According to transition-state theory on r2SCAN+rVV10 with PBEsol's prefactor, a single Co adatom on Ru(10-10) (remark: this method missed its lab check on barriers; the slab's magnetism may be an artefact) has a rate per path of hopping in the second easiest direction (25 °C) of 3.3e-06 s⁻¹, a rate per path of hopping in the second easiest direction (100 °C) of 0.013 s⁻¹, a rate per path of hopping in the second easiest direction (250 °C) of 150 s⁻¹ and a rate per path of hopping in the second easiest direction (400 °C) of 29000 s⁻¹.
According to transition-state theory on r2SCAN+rVV10, a single Ti adatom on Mo(211) (remark: this method missed its lab check on barriers; the slab's magnetism may be an artefact) has a rate per path of hopping in the second easiest direction (25 °C) of 6.2e-23 s⁻¹, a rate per path of hopping in the second easiest direction (100 °C) of 6.5e-16 s⁻¹, a rate per path of hopping in the second easiest direction (250 °C) of 6.6e-08 s⁻¹ and a rate per path of hopping in the second easiest direction (400 °C) of 0.0018 s⁻¹.
According to transition-state theory on RPBE with r2SCAN+rVV10's prefactor, a single Bi adatom on Al(110) (remark: the same calculation in r2SCAN+rVV10 missed its lab check on barriers) has a rate per path of hopping in the second easiest direction (25 °C) of 35 s⁻¹, a rate per path of hopping in the second easiest direction (100 °C) of 4200 s⁻¹, a rate per path of hopping in the second easiest direction (250 °C) of 990000 s⁻¹ and a rate per path of hopping in the second easiest direction (400 °C) of 2e+07 s⁻¹.
According to transition-state theory on PBEsol, a single Mo adatom on Cu(100) with 0.25 ML Cr substituted into the top layer (remark: not checked against measurements; the search for paths was incomplete; a lower route may have been missed; a saddle lies slightly off the traced path; functionals disagree on its spin; the added element's arrangement is assumed) has a rate per path of hopping in the second easiest direction (25 °C) of 8.3e-15 s⁻¹, a rate per path of hopping in the second easiest direction (100 °C) of 2e-09 s⁻¹, a rate per path of hopping in the second easiest direction (250 °C) of 0.0029 s⁻¹ and a rate per path of hopping in the second easiest direction (400 °C) of 7.4 s⁻¹.